We ran transition-state theory on r²SCAN+rVV10 on the reaction Si-O + NH3 → Si-NH2 + H-O of one molecule with one Si-O bond in MgSiO₃ in the amorphous state (at a representative 1.61 Å Si–O bond, attacked Si coordinated by 4 O, leaving O by 1 Si and 3 Mg at 82°, 99° and 113° to the bond) (remark: not checked against measurements; a learned potential made the glass; other bonds change too; may be several orders of magnitude too high; the search is unsure in glasses with a metal; the attacked bond doesn't fully break; no tunnelling or back reaction) and found that its common logarithm of the rate per bond in s⁻¹ at sorption equilibrium with 1 bar of gas at 25 °C is -36.3.
When the reaction Al-O + H2O → Al-OH + H-O of one molecule with one Al-O bond in Al₂O₃ in the amorphous state (one typical bond, r = 1.95 Å, θ(Al–O–Al) = 98°/121° to it, nearest neighbors of attacked Al: 5 O, of leaving O: 3 Al) is calculated with transition-state theory on r²SCAN+rVV10 (remark: not checked against measurements; a learned potential made the glass; other bonds change too; the search is unsure in glasses with a metal; rough, as the saddle's unstable mode wasn't resolved; includes a lasting rearrangement of the glass; no tunnelling or back reaction), the common logarithm of the rate per bond in s⁻¹ at sorption equilibrium with 1 bar of gas at 400 °C is -12.1 and the common logarithm of the rate per bond in s⁻¹ at sorption equilibrium with 1 bar of gas at 900 °C is -5.3.
When the reaction P-O + H2O → P-OH + H-O of one molecule with one P-O bond in B/P co-doped amorphous silica (3 B and 2 P per 14 Si, Si₂₈B₆P₄O₇₅ supercell) (for cleavage of an individual 1.58 Å P–O bond chosen for a low-lying transition state, target P bearing 4 O, departing O shared by 1 P and 1 Si, bridging angle 131°) is calculated with transition-state theory on r²SCAN+rVV10 (remark: not checked against measurements; the glass is a bond-switching model; other bonds change too; the highest of 3 saddles; the H passes by way of another atom; rough, as the saddle's unstable mode wasn't resolved; a higher saddle may lie on the way; no tunnelling or back reaction), the common logarithm of the rate per bond in s⁻¹ at sorption equilibrium with 1 bar of gas at 400 °C is -1.0 and the common logarithm of the rate per bond in s⁻¹ at sorption equilibrium with 1 bar of gas at 900 °C is 1.5.
When the reaction Si-H + H2O → Si-OH + H2 of one molecule with one Si-H bond in amorphous hydrogenated silicon with 10 at.% hydrogen content (simulated as H₁₂Si₁₀₈) (at one 1.5 Å bond picked for a low transition state, with the attacked Si bonded to H at 1.50, Si at 2.32, Si at 2.37 and Si at 2.38 Å, and the leaving H to 1 Si) is calculated with transition-state theory on r²SCAN+rVV10 (remark: not checked against measurements; a learned potential made the glass; other bonds change too; some cells of the glass have a lower form; no tunnelling or back reaction), the common logarithm of the rate per bond in s⁻¹ at sorption equilibrium with 1 bar of gas at 400 °C is -5.1 and the common logarithm of the rate per bond in s⁻¹ at sorption equilibrium with 1 bar of gas at 900 °C is -0.4.
We ran transition-state theory on r²SCAN+rVV10 on the reaction Si-N + NH3 → Si-NH2 + H-N of one molecule with one Si-N bond in amorphous Hf2Si2O5N2 (at one 1.69 Å bond picked as typical, with the attacked Si bonded to 2 O and 2 N, and the leaving N to 3 Si at angles of 120° and 151° to the bond) (remark: not checked against measurements; a learned potential made the glass; other bonds change too; may be several orders of magnitude too high; the search is unsure in glasses with a metal; the attacked bond doesn't fully break; no tunnelling or back reaction) and found that its common logarithm of the rate per bond in s⁻¹ at sorption equilibrium with 1 bar of gas at 25 °C is -51.4.
When the reaction Si-O + H2O → Si-OH + H-O of one molecule with one Si-O bond in CaMgSi₂O₆ in the amorphous state (for cleavage of one typical Si–O bond of length 1.68 Å, Si center bound to 4 O, departing O bound to 2 Si and 1 Ca, angles at O of 89° and 124° to the bond) is calculated with transition-state theory on r²SCAN+rVV10 (remark: not checked against measurements; a learned potential made the glass; other bonds change too; may be several orders of magnitude too high; the search is unsure in glasses with a metal; includes a lasting rearrangement of the glass; no tunnelling or back reaction), the common logarithm of the rate per bond in s⁻¹ at sorption equilibrium with 1 bar of gas at 25 °C is -18.6.
We ran transition-state theory on r²SCAN+rVV10 on the reaction Si-O + H2O → Si-OH + H-O of one molecule with one Si-O bond in Na₂Si₂O₅ in the amorphous state (at one 1.57 Å bond chosen for a low-energy saddle point, where the Si under attack has 4 O neighbours and the leaving O has 1 Si and 3 Na, its other bonds lying at 119°, 119° and 120° to this one) (remark: not checked against measurements; a learned potential made the glass; other bonds change too; may be several orders of magnitude too high; the search is unsure in glasses with a metal; the attacked bond doesn't fully break; no tunnelling or back reaction) and found that its common logarithm of the rate per bond in s⁻¹ at sorption equilibrium with 1 bar of gas at 25 °C is -6.5.
We ran transition-state theory on r²SCAN+rVV10 on the reaction Si-C + NH3 → Si-NH2 + H-C of one molecule with one Si-C bond in amorphous SiOCN with 11% H (modelled as Si40O40N18C10H14) (at one 1.84 Å bond picked as typical, with the attacked Si bonded to 1 O and 3 C, and the leaving C to 2 H and 2 Si at angles of 105°, 109° and 114° to the bond) (remark: not checked against measurements; the glass is a bond-switching model; other bonds change too; may be several orders of magnitude too high; no tunnelling or back reaction) and found that its common logarithm of the rate per bond in s⁻¹ at sorption equilibrium with 1 bar of gas at 25 °C is -37.8.